Calculated properties

According to PBE+D3(BJ), cubic cesium lead tribromide in Pm-3m (uniaxial strain ∥ [110]: -3%) has a strain-induced change in total energy of 1.986 meV per atom and a tension-positive uniaxial stress of -0.504 GPa.